We ran HSE06 ΔSCF on r2SCAN+rVV10 geometries on an F atom (bonded to Hf of the surface) of reacted ClF3 (split into ClF (on O) and 2 × F (on Hf)) on clean monoclinic HfO2(-111) slab (0.76 nm⁻² coverage) (remark: not checked against measurements; other products may be lower) and found that its core-level F 1s binding-energy shift (relative to F bonded to Cl in gaseous ClF3, the mean over its unlike such atoms) is -3.40 eV.

We ran r2SCAN ΔSCF on r2SCAN+rVV10 geometries on an F atom (bonded to Si of the surface) of reacted BF3 (split into CH3BF2 (with CH3 from the slab, with no bond to the surface) and F (on Si)) on Si(111) surface with each topmost Si atom capped by one CH3 (0.87 nm⁻² coverage) (remark: not checked against measurements; other products may be lower) and found that its core-level F 1s binding-energy shift (relative to F bonded to B in gaseous BF3) is -5.16 eV, its initial-state part of the F 1s shift (relative to F bonded to B in gaseous BF3) is -1.69 eV and its final-state (screening) part of the F 1s shift (relative to F bonded to B in gaseous BF3) is -3.47 eV.

We ran PBEsol ΔSCF on r2SCAN+rVV10 geometries on an F atom (in ClF; bonded to Cl) of reacted ClF3 (split into ClF2 (on Ru) and F (on Ru)) on Ru(0001), with a full layer of H in fcc hollows (coverage 0.99 per nm²) (remark: not checked against measurements; other products may be lower) and found that its core-level F 1s binding-energy shift (relative to F bonded to Cl in gaseous ClF3, the mean over its unlike such atoms, after adding the adsorbate-free surface's work function) is -4.86 eV.

We ran PBEsol ΔSCF on r2SCAN+rVV10 geometries on an F atom (bonded to Si of the surface) of reacted F2 (split into F (on Si) and FHO (with OH from the slab, with no bond to the surface)) on OH-terminated amorphous SiO2 (4.1 OH nm⁻²) (0.69 nm⁻² coverage) (remark: not checked against measurements; one small patch, and a learned potential made the glass; the surface is metastable, as it has a lower form; other products may be lower) and found that its core-level F 1s binding-energy shift (relative to F bonded to F in gaseous F2) is -4.46 eV.

When an F atom (in F5W; bonded to W) of the adsorbed product of the step O-H* + WF6 → O-WF5* + HF on hydroxylated (0001) surface of α-Al2O3 with a bridging OH density of 15.3 nm⁻² (0.73 nm⁻² coverage) is calculated with HSE06 ΔSCF on r2SCAN+rVV10 geometries (remark: not checked against measurements; the product may have lower forms; less sure, as electrons probably drifted into a level that the hole pulls down), the core-level F 1s binding-energy shift (relative to F bonded to W in gaseous WF6) is -4.49 eV.

We ran PBEsol ΔSCF on r2SCAN+rVV10 geometries on an F atom (bonded to Al of the surface) of reacted XeF2 (split into Xe (on Ru), F (on Al) and F (on Al and Ru)) on clean RuAl(110) (1.00 nm⁻² coverage) (remark: not checked against measurements; other products may be lower) and found that its core-level F 1s binding-energy shift (relative to F bonded to Xe in gaseous XeF2, after adding the adsorbate-free surface's work function) is -2.52 eV.